[AM05] Mn3Zn2Al (space group P4/mmm), (110) surface, 5.8 Å film (remark: doubtful: it includes the strain energy of another functional's geometry): surface energy = 2.26 J/m2
[PBEsol] Hf4Se3STe4, sheet (remark: doubtful: it includes the strain energy of another functional's geometry): energy of mixing from HfSeTe and HfSTe as such sheets = -0.719 meV/atom